DFT results

MgCdTe2 (R3m), bands: hse06, direction: fastest, kelvin: 300, field: 100, length: 50 | ensemble Monte Carlo (on r2SCAN's valleys corrected by HSE06) | electron ⟨v⟩ over the first 50 nm travelled at F = 100 kV/cm: 3.19 10⁷ cm/s | Monte Carlo electron mobility along the field: 740 cm² V⁻¹ s⁻¹
Ga1 In3 K4 P4 (Pm), bands: hse06, direction: fastest, kelvin: 300, field: 100, length: 50 | ensemble Monte Carlo (on r2SCAN's valleys corrected by HSE06) (remark: with couplings borrowed from higher states) | electron ⟨v⟩ over the first 50 nm travelled at F = 100 kV/cm: 1.35 10⁷ cm/s | Monte Carlo electron mobility along the field: 240 cm² V⁻¹ s⁻¹
AgHg2GaS4 (Pmn21), bands: hse06, direction: fastest, kelvin: 300, field: 100, length: 50 | ensemble Monte Carlo (on r2SCAN's valleys corrected by HSE06) | electron ⟨v⟩ over the first 50 nm travelled at F = 100 kV/cm: 3.31 10⁷ cm/s | Monte Carlo electron mobility along the field: 730 cm² V⁻¹ s⁻¹
CuAu-ordered copper gallium disulfide (P4̄m2), bands: hse06, direction: fastest, kelvin: 300, field: 100, length: 50, height: 0.83 | ensemble Monte Carlo (on r2SCAN's valleys corrected by HSE06, with an input set by hand) (remark: with an input chosen by hand) | electron ⟨v⟩ over the first 50 nm travelled at F = 100 kV/cm: 2.62 10⁷ cm/s | Monte Carlo electron mobility along the field: 880 cm² V⁻¹ s⁻¹
Mg2 Se1 Te1 (P6₃/mmc), bands: hse06, direction: fastest, kelvin: 300, field: 100, length: 50 | ensemble Monte Carlo (on r2SCAN's valleys corrected by HSE06) | electron ⟨v⟩ over the first 50 nm travelled at F = 100 kV/cm: 1.26 10⁷ cm/s | Monte Carlo electron mobility along the field: 190 cm² V⁻¹ s⁻¹
Ag2 Mg1 S4 Sn1 (I4̄), bands: hse06, direction: fastest, kelvin: 300, field: 100, length: 50 | ensemble Monte Carlo (on r2SCAN's valleys corrected by HSE06) | electron ⟨v⟩ over the first 50 nm travelled at F = 100 kV/cm: 2.06 10⁷ cm/s | Monte Carlo electron mobility along the field: 480 cm² V⁻¹ s⁻¹
MgInGaSnP4 (I-4), bands: hse06, direction: fastest, kelvin: 300, field: 100, length: 50, height: 0.49 | ensemble Monte Carlo (on r2SCAN's valleys corrected by HSE06, with an input set by hand) (remark: with an input chosen by hand) | electron ⟨v⟩ over the first 50 nm travelled at F = 100 kV/cm: 3.65 10⁷ cm/s | Monte Carlo electron mobility along the field: 2400 cm² V⁻¹ s⁻¹
Ge1 S4 Si1 (P4̄m2), bands: hse06, direction: fastest, kelvin: 300, field: 100, length: 50 | ensemble Monte Carlo (on r2SCAN's valleys corrected by HSE06) | electron ⟨v⟩ over the first 50 nm travelled at F = 100 kV/cm: 1.14 10⁷ cm/s | Monte Carlo electron mobility along the field: 180 cm² V⁻¹ s⁻¹
MgCdSnGeP4 (I-4), bands: hse06, direction: fastest, kelvin: 300, field: 100, length: 50 | ensemble Monte Carlo (on r2SCAN's valleys corrected by HSE06) | electron ⟨v⟩ over the first 50 nm travelled at F = 100 kV/cm: 1.40 10⁷ cm/s | Monte Carlo electron mobility along the field: 2100 cm² V⁻¹ s⁻¹
Ag1 Ge1 In1 Se4 (I4̄), bands: hse06, direction: fastest, kelvin: 300, field: 100, length: 50 | ensemble Monte Carlo (on r2SCAN's valleys corrected by HSE06) | electron ⟨v⟩ over the first 50 nm travelled at F = 100 kV/cm: 3.12 10⁷ cm/s | Monte Carlo electron mobility along the field: 900 cm² V⁻¹ s⁻¹
LiGa2AsTe2 (I-4m2), bands: hse06, direction: fastest, kelvin: 300, field: 100, length: 50, height: 0.5 | ensemble Monte Carlo (on r2SCAN's valleys corrected by HSE06, with an input set by hand) (remark: with an input chosen by hand) | electron ⟨v⟩ over the first 50 nm travelled at F = 100 kV/cm: 3.65 10⁷ cm/s | Monte Carlo electron mobility along the field: 1400 cm² V⁻¹ s⁻¹
MgCd2PI3 (Pm) | ensemble Monte Carlo (on r2SCAN's valleys corrected by HSE06) | electron ⟨v⟩ over the first 50 nm travelled at F = 100 kV/cm: 1.83 10⁷ cm/s | electron drift velocity v_d at E = 100 kV/cm: 0.91 10⁷ cm/s
As2 Cd3 Hg1 In2 S4 (P1), bands: hse06, direction: fastest, kelvin: 300, field: 100, length: 50 | ensemble Monte Carlo (on r2SCAN's valleys corrected by HSE06) | electron ⟨v⟩ over the first 50 nm travelled at F = 100 kV/cm: 4.14 10⁷ cm/s | Monte Carlo electron mobility along the field: 1400 cm² V⁻¹ s⁻¹
As1 Ga1 Mg1 Se4 Zn3 (R3m), bands: hse06, direction: fastest, kelvin: 300, field: 100, length: 50 | ensemble Monte Carlo (on r2SCAN's valleys corrected by HSE06) | electron ⟨v⟩ over the first 50 nm travelled at F = 100 kV/cm: 3.83 10⁷ cm/s | Monte Carlo electron mobility along the field: 1300 cm² V⁻¹ s⁻¹
Li2 Mg1 Se2 (P3̄m1), bands: hse06, direction: fastest, kelvin: 300, field: 100, length: 50 | ensemble Monte Carlo (on r2SCAN's valleys corrected by HSE06) (remark: with couplings borrowed from higher states) | electron ⟨v⟩ over the first 50 nm travelled at F = 100 kV/cm: 0.82 10⁷ cm/s | Monte Carlo electron mobility along the field: 110 cm² V⁻¹ s⁻¹
Cd1 In1 Sb1 Te2 Zn1 (Cm), bands: hse06, direction: fastest, kelvin: 300, field: 100, length: 50 | ensemble Monte Carlo (on r2SCAN's valleys corrected by HSE06) | electron ⟨v⟩ over the first 50 nm travelled at F = 100 kV/cm: 5.09 10⁷ cm/s | Monte Carlo electron mobility along the field: 3300 cm² V⁻¹ s⁻¹
As1 In6 P5 (P31m), bands: hse06, direction: fastest, kelvin: 300, field: 100, length: 50 | ensemble Monte Carlo (on r2SCAN's valleys corrected by HSE06) | electron ⟨v⟩ over the first 50 nm travelled at F = 100 kV/cm: 5.42 10⁷ cm/s | Monte Carlo electron mobility along the field: 5400 cm² V⁻¹ s⁻¹
Mg1 S2 Zn1 (P4̄m2), bands: hse06, direction: fastest, kelvin: 300, field: 100, length: 50 | ensemble Monte Carlo (on r2SCAN's valleys corrected by HSE06) | electron ⟨v⟩ over the first 50 nm travelled at F = 100 kV/cm: 1.40 10⁷ cm/s | Monte Carlo electron mobility along the field: 280 cm² V⁻¹ s⁻¹
Li5MgZnAs3 (P63mc) | ensemble Monte Carlo (on r2SCAN's valleys corrected by HSE06) | electron ⟨v⟩ over the first 50 nm travelled at F = 100 kV/cm: 1.46 10⁷ cm/s | electron drift velocity v_d at E = 100 kV/cm: 0.84 10⁷ cm/s
Mg₂SnO₄ (magnesium orthostannate) (Cmmm) | ensemble Monte Carlo (on r2SCAN's valleys corrected by HSE06) | electron ⟨v⟩ over the first 50 nm travelled at F = 100 kV/cm: 1.00 10⁷ cm/s | electron drift velocity v_d at E = 100 kV/cm: 1.06 10⁷ cm/s
As1 Cd2 In1 Mg2 Se4 (R3m), bands: hse06, direction: fastest, kelvin: 300, field: 100, length: 50 | ensemble Monte Carlo (on r2SCAN's valleys corrected by HSE06) | electron ⟨v⟩ over the first 50 nm travelled at F = 100 kV/cm: 3.84 10⁷ cm/s | Monte Carlo electron mobility along the field: 1400 cm² V⁻¹ s⁻¹
Cd1 S2 Zn1 (I4̄2d), bands: hse06, direction: fastest, kelvin: 300, field: 100, length: 50, mass: 0.124, alpha: 1.15, height: 1.48, deformation: 1.35 | ensemble Monte Carlo (on r2SCAN's valleys corrected by HSE06, with an input set by hand) (remark: with an input chosen by hand) | electron ⟨v⟩ over the first 50 nm travelled at F = 100 kV/cm: 2.84 10⁷ cm/s | Monte Carlo electron mobility along the field: 780 cm² V⁻¹ s⁻¹
AgGa2AsS2 (Cmc21) | ensemble Monte Carlo (on r2SCAN's valleys corrected by HSE06) | electron ⟨v⟩ over the first 50 nm travelled at F = 100 kV/cm: 3.43 10⁷ cm/s | electron drift velocity v_d at E = 100 kV/cm: 1.12 10⁷ cm/s
Ga1 In3 P4 (I4̄2m) | ensemble Monte Carlo (on r2SCAN's valleys corrected by HSE06) | electron ⟨v⟩ over the first 50 nm travelled at F = 100 kV/cm: 4.62 10⁷ cm/s | electron drift velocity v_d at E = 100 kV/cm: 0.95 10⁷ cm/s
Cd3ZnS4 (Pmn21) | ensemble Monte Carlo (on r2SCAN's valleys corrected by HSE06) | electron ⟨v⟩ over the first 50 nm travelled at F = 100 kV/cm: 2.40 10⁷ cm/s | electron drift velocity v_d at E = 100 kV/cm: 1.54 10⁷ cm/s
LaCuOS (P4/nmm), bands: hse06, direction: fastest, kelvin: 300, field: 100, length: 50, mass: 0.2 | ensemble Monte Carlo (on r2SCAN's valleys corrected by HSE06, with an input set by hand) (remark: with an input chosen by hand) | electron ⟨v⟩ over the first 50 nm travelled at F = 100 kV/cm: 1.30 10⁷ cm/s | Monte Carlo electron mobility along the field: 200 cm² V⁻¹ s⁻¹
As1 Cd2 Ga1 S2 (P3m1) | ensemble Monte Carlo (on r2SCAN's valleys corrected by HSE06) | electron ⟨v⟩ over the first 50 nm travelled at F = 100 kV/cm: 4.20 10⁷ cm/s | electron drift velocity v_d at E = 100 kV/cm: 1.06 10⁷ cm/s
Cu2MgSnS4 (I-42m) | ensemble Monte Carlo (on r2SCAN's valleys corrected by HSE06) | electron ⟨v⟩ over the first 50 nm travelled at F = 100 kV/cm: 1.98 10⁷ cm/s | electron drift velocity v_d at E = 100 kV/cm: 1.03 10⁷ cm/s
As1 Cu2 Ga3 S2 Se2 (I4̄m2), bands: hse06, direction: fastest, kelvin: 300, field: 100, length: 50 | ensemble Monte Carlo (on r2SCAN's valleys corrected by HSE06) | electron ⟨v⟩ over the first 50 nm travelled at F = 100 kV/cm: 3.57 10⁷ cm/s | Monte Carlo electron mobility along the field: 2400 cm² V⁻¹ s⁻¹